crystal; symmetry; case; method; remark; substitution energy [eV]
Zn₂GeO₄; I4₁/amd, No. 141; point defect Sn_Ge, site fraction 1/4; vdW-DF2; -; 0.32
hexagonal Sb2Te; P-3m1; P substituting for Sb (site 2 of 3), 1 in 24; MACE-MPA-0 (machine-learned potential); doubtful: it includes the strain energy of another functional's geometry; 0.89
L12 NbIr₃; -; point defect Sb_Ir, site fraction 1/24; OFR2; doubtful: it includes the strain energy of another functional's geometry; 1.89
Sr₂Pd₃CuSb₄; P-4m2, No. 115; point defect Bi_Sb (site 3 of 3), site fraction 1/16; r2SCAN; -; 0.55
ordered ZnSn₀.₅Si₀.₅P₂; I-4, No. 82; point defect Se_P, site fraction 1/16; PBEsol; -; 0.54
ordered SrZr₀.₅Ti₀.₅O₃; C2/m, No. 12; point defect Ba_Sr, site fraction 1/6; r2SCAN+D3(BJ); -; 0.18
HfPtS₂Se₂; P3m1, No. 156; point defect As_Se (next to 3 Pt), site fraction 1/8; r2SCAN+D3(BJ); -; 0.96
ordered Hg₀.₅Zn₀.₅Se₀.₅Te₀.₅; P-4m2, No. 115; point defect Ga_Zn (next to 4 Se), site fraction 1/8; SevenNet-0 (machine-learned potential); -; 0.24
Tl₂AlF₅; Cmcm, No. 63; point defect In_Tl, site fraction 1/8; LDA; doubtful: it includes the strain energy of another functional's geometry; 0.47
Hf₃NiSi₃; C2/m, No. 12; point defect Ge_Si (next to 7 Hf, 1 Ni and 1 Si), site fraction 1/18; r2SCAN+SOC; doubtful: it includes the strain energy of another functional's geometry; 0.39
Pt₃S₂Se₂Te₂; P3m1, No. 156; point defect N_S (site 2 of 2), site fraction 1/8; LDA; doubtful: it includes the strain energy of another functional's geometry; 3.05
MgPd7Te2; Fmmm; S substituting for Te, 1 in 6; PBEsol; -; 0.46
CuSiO₃; Pmma, No. 51; point defect As_O (2-fold site), site fraction 1/24; TM; "not the ground state; doubtful: it includes the strain energy of another functional's geometry"; 5.60
KFeFCl₂; P4/mmm, No. 123; point defect O_F, site fraction 1/6; r2SCAN+rVV10; -; 1.50
Mn₃Al₄; I4/mmm, No. 139; point defect Cu_Mn (8-fold site), site fraction 1/15; PET-OMat-S (machine-learned potential); -; 0.65
SbTe; P-3m1, No. 164; point defect Cr_Sb (site 3 of 3), site fraction 1/18; r2SCAN+D3(BJ); doubtful; 1.02
WIrO6; Fm-3m; Nb substituting for W, 1 in 4; BEEF-vdW; doubtful: it includes the strain energy of another functional's geometry; -0.85
Pt₂CuS₄; P2/m, No. 10; point defect Zn_Cu, site fraction 1/4; PBEsol; -; -0.19
BaCoSi₂; Pmmn, No. 59; point defect Ca_Ba, site fraction 1/8; HSE06; doubtful: it includes the strain energy of another functional's geometry; 0.20
In2Se; P-3m1; Cd substituting for In, 1 in 18; SevenNet-0 (machine-learned potential); -; -0.08
InGaSTe; P-6m2; I substituting for Te, 1 in 8; MACE-MPA-0+D3(BJ) (machine-learned potential); -; -0.55
W3Mo3Al2; R32; Ga substituting for Al, 1 in 8; MACE-MPA-0 (machine-learned potential); -; 0.37
A15 Nb₃Pt; Pm-3n, No. 223; point defect Mn_Pt, site fraction 1/8; vdW-DF2; doubtful: it includes the strain energy of another functional's geometry; 0.97
CoNi₂CuAl₄; R-3m, No. 166; point defect Fe_Ni, site fraction 1/8; PBEsol; -; 0.56